First-principles data

Calculations on the bimolecular gas-phase exchange CuCl + Ga(CH3)3 → Cu(CH3) + Ga(CH3)2Cl with ωB97X-D3(BJ) yield an entropy of reaction at 298 K and 1 bar of 1.8 J/(mol K) and a change in zero-point energy on reaction of 0.7 kJ/mol. With PBE0-D3(BJ), we obtain for the gas-phase reaction W(PF3)5 → W(PF3)4 + PF3 (remark: this method missed its lab check) a reaction entropy at 298 K and 1 bar of 173 J/(mol K).